DFT results

r2SCAN+rVV10 predicts that AgGaSiSe4 (I-4, tetragonal) has an E_f of -0.52 eV/atom.

r2SCAN+rVV10 predicts that BeTi3N4 (R3m, rhombohedral) has an E_f of -1.75 eV/atom.